Formula & Space group & Case & observed & Theory & Remark & Formation energy [eV per atom] \\
\hline
Ag$_{2}$BiSb & #28 & (2,2) superlattice & - & PBEsol & - & 0.06 \\
PtSiGe & #129 & (1,1) superlattice & - & PBEsol & - & -0.43 \\
Cr2P & Fm-3m & - & - & r²SCAN & doubtful & -0.14 \\
Sc$_{2}$NiPd & #123 & (3,3) superlattice & - & SevenNet-l3i5 (machine-learned potential) & - & -0.71 \\
Sc$_{4}$Os$_{3}$Ru$_{3}$Co$_{2}$ & #166 & (2,2) superlattice & - & BEEF-vdW & doubtful: it includes the strain energy of another functional's geometry & -0.35 \\
CoTeS & #31 & - & - & r²SCAN & - & -0.28 \\
HfIr & P4/mmm & - & HfIr (phase not stated): formation enthalpy = -196.1 kJ/mol (crystal structure not reported) & HSE06 & doubtful: it includes the strain energy of another functional's geometry & -1.07 \\
Ba$_{4}$CuAuAs$_{2}$ & #129 & (2,2) superlattice & - & AM05 & doubtful: it includes the strain energy of another functional's geometry & -0.72 \\
VWIr4 & P2/c & 2 + 2 superlattice & - & r²SCAN+D3(BJ) & - & -0.33 \\
alpha-NbPd$_{3}$ & - & - & - & HSE06 & - & -0.56 \\
LaYIr$_{2}$Zn & #59 & (2,2) superlattice & - & SevenNet-0 (machine-learned potential) & - & -0.72 \\
Rh$_{4}$Co$_{2}$Al$_{3}$Pt$_{3}$ & #65 & (1,1) superlattice & - & SevenNet-l3i5 (machine-learned potential) & - & -0.45 \\
BaMgBiH & #129 & - & - & HSE06 & - & -0.75 \\
CaPdAlGe & #160 & - & - & PBEsol & - & -0.63 \\
CoNiPdInSb & #25 & (1,1) superlattice & - & GAM & doubtful: it includes the strain energy of another functional's geometry & -0.08 \\
ZrScCu$_{2}$Si$_{2}$ & #31 & (2,2) superlattice & - & PET-OMat-S (machine-learned potential) & - & -0.66 \\
triclinic Ca2LaScCu2Se6 & P-1, triclinic & 2/2 superlattice & - & SG4 & doubtful: it includes the strain energy of another functional's geometry & -1.43 \\
InSnCu2 & P-3m1 & 2 + 2 superlattice & - & PET-OMAD-S (machine-learned potential) & - & -0.02 \\
Zr$_{2}$WSi$_{2}$ & #127 & - & - & LDA & doubtful: it includes the strain energy of another functional's geometry & -0.79 \\
Cs$_{2}$CAs$_{2}$ & #12 & - & - & HSE06 & - & -0.04 \\
Co$_{2}$NiCuAl$_{2}$In$_{2}$ & #25 & (1,1) superlattice & - & r²SCAN & doubtful: it includes the strain energy of another functional's geometry & -0.13 \\
Pd$_{2}$AlCu & #51 & (2,2) superlattice & - & r²SCAN & - & -0.61 \\
Ag$_{2}$InGaO$_{4}$ & #13 & (2,2) superlattice & - & WC & doubtful: it includes the strain energy of another functional's geometry & -1.18 \\
β-Ti3Au & Pm-3n & - & - & rSCAN & doubtful: it includes the strain energy of another functional's geometry & -0.39 \\
NaLiB$_{2}$C$_{2}$ & #187 & (2,2) superlattice & - & r²SCAN & - & -0.33 \\
ScCu$_{2}$Al$_{3}$ & #191 & - & - & r²SCAN & - & -0.38 \\
AuSn$_{2}$ & #225 & - & AuSn2 (ε, orthorhombic, Pbca): formation enthalpy = -0.147 eV/atom & HSE06 & doubtful: it includes the strain energy of another functional's geometry & -0.04 \\
Cr2FeGa & Immm & - & - & RPA@r²SCAN & - & -0.04 \\
Hf$_{4}$ZrTiN$_{2}$ & #65 & (1,1) superlattice & - & HSE06 & - & -0.91 \\
ZrScAl & #156 & (4,4) superlattice & - & revTPSS & doubtful: it includes the strain energy of another functional's geometry & -0.35 \\
SrPt$_{2}$Ge & #166 & - & - & TPSS & doubtful: it includes the strain energy of another functional's geometry & -0.67 \\
CsBaSb & #194 & - & - & PET-OMAD-S+D3(BJ) (machine-learned potential) & - & -0.86 \\